Simulation summary

At the HSE06 level, PbTaNO$_{2}$ in Imma (lattice parameters set to BaTaNO$_{2}$ values) (remark: doubtful) shows a CBM effective mass of 0.42 mₑ.
At the r2SCAN level, Mn$_{2}$HgS$_{2}$Te in Imm2 (remark: not the ground state; doubtful) shows a CBM effective mass of 0.82 mₑ.
According to r2SCAN, Ga$_{6}$AlPSb$_{6}$ in Imm2 has a CBM effective mass of 0.05 mₑ.
According to SOGGA, MgCdO$_{2}$ in P4/nmm has a CBM effective mass of 0.21 mₑ.
According to HSE12, LiNbIrTl in F-43m (on the lattice of LiNbIrAl) has a CBM effective mass of 0.39 mₑ.
According to LDA+U, C$_{12}$H$_{16}$NiO$_{2}$S$_{8}$ in P$\bar{1}$ (remark: doubtful) has a CBM effective mass of 2.36 mₑ.
According to r2SCAN, ThZrTiO6 in Cm (+1.6% uniaxial strain along [100], other dimensions held) (remark: doubtful) has a CBM effective mass of 3.93 mₑ.
At the r2SCAN+D4 level, SbCl$_{5}$ in P2$_{1}$/c (pressure: 1 GPa) shows a CBM effective mass of 0.99 mₑ.